| compound | case | functional | remark | surface excess energy per unit area relative to the parent crystal and gaseous H2O at 0 K, averaged over both sides [J/m^2] | relative energy ΔE taking the bulk m-phase (P21/c) and isolated H2O at 0 K as zero [meV per cation] | ΔE above the lowest-energy configuration found for the same film [meV per cation] |
|---|---|---|---|---|---|---|
| free-standing (011) slab of polar orthorhombic (Pca21) ZrO2 with 8 cation layers | polar axis c, with 1 H2O taken up on each face per 38 Å² cell | r2SCAN+rVV10 | not checked against measurements; includes the effect of the field from its faces' net charge; it may have no barrier to the lower form; only metastable | 1.110 | 362.5 | 40 |